Formula; Symmetry; Case; Method; Result
ordered In0.75Al0.25Sb0.5P0.5; No. 25; -; MACE-MPA-0 (machine-learned potential); "VRH shear modulus G 21.91 GPa; Hill Young's modulus EH 57.80 GPa; maximum zone-centre phonon frequency ω_max of the modelled cell 357.9 cm^-1; ΔE_mix vs. Pmm2 In3AlP4 and Pmm2 In3AlSb4 41.58 meV atom⁻¹"
BiInS3; No. 11; (0 1 0) surface, 5.8 Å film; DFT (PBEsol); "average nearest-neighbor distance 2.465 Å; film thickness t from the outermost nuclear positions 4.062 Å; smallest interatomic separation 2.340 Å"